At the r2SCAN meta-GGA level, Ag₂Cu₃Al₂ (C2/m, No. 12) shows an enthalpy of formation of -0.10 eV per atom.

At the optPBE-vdW level, VPd (Pmma, No. 51) (+1.5% strain along [100], no Poisson relaxation) (remark: without LO-TO splitting) shows a highest-frequency Γ mode without LO–TO splitting of 220 cm^-1.

At the GGA-PBEsol level, SrCa₂PbTe₂Se₂ (P2/m, No. 10) shows a longitudinal acoustic velocity (polycrystalline average) of 3.814 km s⁻¹, a transverse sound velocity vt of the polycrystalline aggregate of 2.183 km s⁻¹ and a Debye temperature ΘD from the average sound velocity of 231.4 K.

At the HISS level, SrCa₅O₆ (C2/m, No. 12) (-0.5% (001) biaxial strain) shows a calculated direct band gap of 6.339 eV.

At the SevenNet-0 (machine-learned potential) level, ZrPtSn (P-62m) (remark: doubtful: it relaxed to a cell whose proportions differ from the given one's by over 8%) shows a lowest optical-branch frequency at the BZ center (negative for an imaginary mode) of 26.31 cm^-1.

At the HSE06 hybrid DFT level, LaLu₂Cu (P4mm, No. 99) shows an atomic volume of 27.8 A^3/atom.

According to GGA-PBEsol, VRh (Cmmm) has an enthalpy of formation of -0.40 eV per atom.

According to optB88-vdW, Si₇C (P4̄m2, No. 115) (+1% (001) biaxial strain) has an atomic volume of 18.3 A^3/atom.

According to vdW-DF3-opt2, Ag2CuIn (P4/mmm) has an atomic volume of 16.9 A^3/atom.

At the PET-OMat-S (machine-learned potential) level, Ta₃Mo₂ (I4/mmm, No. 139) (remark: without LO-TO splitting) shows a highest-frequency Γ mode without LO–TO splitting of 220 cm^-1.

According to rVV10, Zr₂S₃Te (Pmn2₁, No. 31) has a ρ of 4.299 g/cm3, a mean distance to the closest neighbouring atom of 2.639 Å, a cell length a of 3.774 Å, a lattice parameter b of 6.537 Å, a unit-cell parameter c of 12.72 Å and an average distance from the Zr site to its 6 nearest neighbors of 2.677 Å.

At the HSE06 hybrid DFT level, TiPd2Zn3 (P4mm) shows a calculated band gap of 0.00 eV.